First-principles data

| crystal | space group | case | method | remark | result |
|---|---|---|---|---|---|
| WSi2 | #139 | C11b structure, uniaxial compression along [001], all other stress components relaxed | RPBE | - | compressive Cauchy stress at a compressive strain of 0.8% 4.06 GPa; compressive Cauchy stress at a compressive strain of 2% 10.7 GPa; compressive Cauchy stress at a compressive strain of 4% 23.3 GPa; compressive Cauchy stress at a compressive strain of 6% 37.9 GPa; compressive Cauchy stress at a compressive strain of 8% 54.9 GPa; compressive Cauchy stress at a compressive strain of 10% 74.3 GPa |
| Si3N4 | #176 | beta-Si3N4 structure type, [0001] compression test, cell otherwise relaxed | r²SCAN | past the first instability in r2SCAN | compressive Cauchy stress at a compressive strain of 24% 249.0 GPa; compressive Cauchy stress at a compressive strain of 25% 260.5 GPa; compressive Cauchy stress at a compressive strain of 25.5% 269.4 GPa |